Simulation summary

PBEsol predicts that SmAuO3 (space group Pm-3m) (keeping the SmCuO3 lattice) has a density of electronic states g(E) within roughly 0.2 eV on either side of the Fermi level of 1.621 states/eV per atom, a spin polarization near EF of 94.05 % and a largest local magnetic moment (spin contribution) of 5.358 μ_B.

HSE03 gives A15 V3Co (uniaxially strained by +1% along [110]) (remark: doubtful: the average over energy may be far from the value at the Fermi level itself, and can even change the other way) a density of electronic states g(E) within roughly 0.2 eV on either side of the Fermi level of 0.404 states/eV per atom.

TPSS predicts that Fe2Se3 (space group R-3c) has a density of electronic states g(E) within roughly 0.2 eV on either side of the Fermi level of 0.652 states/eV per atom.

optB88-vdW gives Pt5Au (space group P-62m) (keeping the Pt5Cu lattice) a density of electronic states g(E) within roughly 0.2 eV on either side of the Fermi level of 1.701 states/eV per atom.

BEEF-vdW gives IrNiAg2Al6 (space group Amm2) a density of electronic states g(E) within roughly 0.2 eV on either side of the Fermi level of 0.240 states/eV per atom.

LDA gives PdCu2Te6 (space group P-31m) (under biaxial strain of +1.5% in the (0001) plane, other dimensions fixed) a density of electronic states g(E) within roughly 0.2 eV on either side of the Fermi level of 0.549 states/eV per atom.

vdW-DF-cx gives Co3Ni (space group Pm-3m) (at 8 GPa) a density of electronic states g(E) within roughly 0.2 eV on either side of the Fermi level of 1.067 states/eV per atom, a Fermi-surface average of vF of 2.926 10⁵ m/s, a spin polarization near EF of -69.66 % and a largest local magnetic moment (spin contribution) of 1.577 μ_B.

AM05 predicts that Fe5MnSi2 (space group P-4m2) has a density of electronic states g(E) within roughly 0.2 eV on either side of the Fermi level of 1.005 states/eV per atom, a spin polarization near EF of 43.30 % and a largest local magnetic moment (spin contribution) of 2.378 μ_B.